Au₃Al₂GaSe₆ (C2/m) / PET-OMat-S (machine-learned potential) / ΔEf: -0.45 eV per atom
MgZnHg₄Se₄Te₂ (Cm) / SevenNet-l3i5 (machine-learned potential) / ΔEf: -0.40 eV per atom